DFT results

[r²SCAN] tetragonal Sc2ZrAgO (P4/mmm): mean interband ε2 from 800 to 2500 nm = 24
[r²SCAN] hexagonal Zr3Nb2Sn3 (P63/mcm): mean interband ε2 from 800 to 2500 nm = 29
[r2SCAN+rVV10] orthorhombic HfZr2Bi3 (Cmcm): mean interband ε2 from 800 to 2500 nm = 27
[r²SCAN] tetragonal Ta5SnB2 (I4/mcm): mean interband ε2 from 800 to 2500 nm = 34
[r²SCAN] tetragonal Sc5SiSe4 (I4/m): mean interband ε2 from 800 to 2500 nm = 6.5
[r²SCAN] LaPtZn2 (Cmcm): mean interband ε2 from 800 to 2500 nm = 31
[r²SCAN] orthorhombic Ba2Zn5Ge3 (Ibam): mean interband ε2 from 800 to 2500 nm = 31
[r²SCAN] tetragonal Pd14AlSn (P4/mmm): mean interband ε2 from 800 to 2500 nm = 45